Task: estimate the WC result for Cr2In (space group I4/mmm).
Answer: density of states within about 0.2 eV of the Fermi level 0.923 states/eV per atom and mean Fermi velocity 2.818 10⁵ m/s